Calculations on the (Be_C–Al_C) defect complex in diamond (C) (charge 0, spin 1/2, about Cs symmetry, nucleus: C with 3 C at 1.50 to 1.53 Å and 1 Al at 1.87 Å, 2.78 Å from the atom with the most spin, mean of 2 alike) with HSE yield a smallest-magnitude principal value of the ¹³C hyperfine tensor of 11.6 MHz, a ¹³C hyperfine principal value A_2 (intermediate in magnitude) of 12.0 MHz, a largest-magnitude principal component of the carbon-13 HFC tensor of 40.3 MHz and a core-polarization correction to the ¹³C Fermi-contact hyperfine coupling of -10.3 MHz.

Calculations on the Mo_Si defect in beta-SiC (3C polytype, charge 0, spin 1, about Td symmetry, nucleus: C with 4 Si at 1.89 Å, 3.62 Å from the atom with the most spin, mean of 12 alike) with HSE yield a smallest-magnitude principal value of the ¹³C hyperfine tensor of -0.55 MHz, a ¹³C hyperfine principal value A_2 (intermediate in magnitude) of 0.57 MHz, a largest-magnitude principal component of the carbon-13 HFC tensor of -0.59 MHz and a core-polarization correction to the ¹³C Fermi-contact hyperfine coupling of 0.02 MHz.